First-principles data

According to DD-PBE0 on HSE06 geometries, a zinc dopant on a gallium site complexed with a zinc dopant on a gallium site in 3C-GaP (-1 charge state, S = 1/2, near-C2v symmetry) (remark: probably depends on the cell's size) has a net spin on all the Ga atoms of 0.08 electrons, a net spin on all the P atoms of 0.86 electrons and a net spin on all the Zn atoms of 0.06 electrons.
According to HSE06, a nitrogen dopant on an oxygen site complexed with a nitrogen dopant on an oxygen site in indium gallium zinc oxide InGaZnO$_{4}$ (P2/m, No. 10) (Ga and Zn arranged in rows, -1 charge state, total spin 1/2, on two O sites, one bonded to 2 Ga and 2 Zn at 2.03 Å on average, the other to 2 Ga and 2 Zn at 2.03 Å on average, near-C1 symmetry) has a net spin on all the Ga atoms of -0.01 electrons, a net spin on all the In atoms of 0.00 electrons, a net spin on all the N atoms of 0.84 electrons, a net spin on all the O atoms of 0.15 electrons and a net spin on all the Zn atoms of 0.02 electrons.
According to PBEsol on HSE06 geometries, In on Ga's site next to a vacancy of N in wurtzite GaN (P63mc) (charge +2, spin 1/2, about Cs symmetry) has a net spin on all the Ga atoms of 0.36 electrons, a net spin on all the In atoms of 0.21 electrons and a net spin on all the N atoms of 0.42 electrons.
At the DD-PBE0 on HSE06 geometries level, a tin dopant on a gallium site complexed with a gallium monovacancy in monoclinic Ga$_{2}$O$_{3}$ (charge 0, spin 1, on the Ga site with 4 O at a mean 1.84 Å and the Ga site with 4 O at a mean 1.84 Å, about C2h symmetry) shows a net spin on all the Ga atoms of -0.03 electrons, a net spin on all the O atoms of 2.03 electrons and a net spin on all the Sn atoms of 0.00 electrons.
At the DD-PBE0 on HSE06 geometries level, a gallium dopant on a titanium site complexed with an interstitial hydrogen atom in rutile TiO$_{2}$ (spin-1/2 center with charge -1 and roughly C1 symmetry) shows a net spin on all the Ga atoms of 0.00 electrons, a net spin on all the H atoms of 0.00 electrons, a net spin on all the O atoms of 0.04 electrons and a net spin on all the Ti atoms of 0.96 electrons.